{"compound": "Fe2Si", "space_group": "P-3m1", "system": "-1.6% uniaxial strain along [0001]", "method": "DFT (PBEsol)", "lattice constant a [Å]": 3.899, "c [Å]": 4.701, "crystallographic density D_x [g/cm³]": 7.501, "nearest-neighbor distance averaged over all atoms [Å]": 2.343, "minimum first-shell coordination distance d_min of Fe [Å]": 2.339, "longest Fe bond length in the first coordination shell [Å]": 2.404, "experimental value": "unstrained Fe2Si (hexagonal, P-3m1): a = 4.05, c = 5.09 Å; unstrained Fe2Si (phase not stated): density 7 g/cm³"}
{"compound": "monoclinic Mg2Mn2S3Te", "space_group": "Cm, No. 8", "system": "parallel spin alignment", "method": "DFT (PBEsol)", "lattice constant a [Å]": 7.098, "lattice parameter b [Å]": 4.098, "c [Å]": 13.50, "crystallographic density D_x [g/cm³]": 3.283, "nearest-neighbor distance averaged over all atoms [Å]": 2.452}
{"compound": "monoclinic ordered Bi2S1.5Te1.5", "space_group": "Cm, No. 8", "system": "(0001) in-plane biaxial strain of -3%", "method": "r2SCAN+D3(BJ)", "lattice constant a [Å]": 7.048, "lattice parameter b [Å]": 4.069, "c [Å]": 20.59, "crystallographic density D_x [g/cm³]": 7.444, "nearest-neighbor distance averaged over all atoms [Å]": 2.930, "minimum first-shell coordination distance d_min of Te [Å]": 2.988}
{"compound": "rhombohedral HgZn3S3Te", "space_group": "R3m, No. 160", "system": "(0001) in-plane biaxial strain of -1.6%", "method": "r2SCAN meta-GGA", "lattice constant a [Å]": 3.917, "c [Å]": 40.71, "crystallographic density D_x [g/cm³]": 5.714, "nearest-neighbor distance averaged over all atoms [Å]": 2.402, "minimum first-shell coordination distance d_min of Zn [Å]": 2.333, "longest Zn bond length in the first coordination shell [Å]": 2.638}
{"compound": "rhombohedral CuAgIrBr6", "space_group": "R3, No. 146", "method": "r2SCAN+D3(BJ)", "lattice constant a [Å]": 6.617, "c [Å]": 17.87, "crystallographic density D_x [g/cm³]": 6.199, "nearest-neighbor distance averaged over all atoms [Å]": 2.538, "minimum first-shell coordination distance d_min of Cu [Å]": 2.613, "longest Cu bond length in the first coordination shell [Å]": 2.628}
{"compound": "monoclinic CoPSe", "space_group": "P21/c, No. 14", "system": "(100) in-plane biaxial strain of -1.2%", "method": "HSE06 hybrid DFT", "lattice constant a [Å]": 5.770, "lattice parameter b [Å]": 5.481, "c [Å]": 5.636, "crystallographic density D_x [g/cm³]": 6.499, "nearest-neighbor distance averaged over all atoms [Å]": 2.238, "minimum first-shell coordination distance d_min of Co [Å]": 2.209, "experimental value": "CoPSe (pyrite type, high-pressure modification, Pa-3): density 6.29 g/cm³ (298 K, X-ray density)"}
{"compound": "monoclinic Ba2CaTaO6", "space_group": "C2/m, No. 12", "system": "(001) in-plane biaxial strain of +0.5%", "method": "r2SCAN meta-GGA", "lattice constant a [Å]": 10.47, "lattice parameter b [Å]": 6.034, "c [Å]": 6.044, "crystallographic density D_x [g/cm³]": 6.331, "nearest-neighbor distance averaged over all atoms [Å]": 2.172, "minimum first-shell coordination distance d_min of Ta [Å]": 1.991}
{"compound": "CaLa2Zn6", "space_group": "P6/mmm", "system": "-0.75% uniaxial strain along [0001]", "method": "r2SCAN meta-GGA", "lattice constant a [Å]": 7.853, "c [Å]": 3.770, "crystallographic density D_x [g/cm³]": 5.857, "nearest-neighbor distance averaged over all atoms [Å]": 2.793, "minimum first-shell coordination distance d_min of Ca [Å]": 3.193, "longest Ca bond length in the first coordination shell [Å]": 3.193}